{"formula": "rock-salt ZrN", "sg": "Fm-3m", "case": "+0.75% shear strain between [110] and [001]", "xc": "PET-MAD-S 1.6 (machine-learned potential)", "ΔE vs. the undeformed cell [meV/atom]": 0.203, "τ [GPa]": 0.726}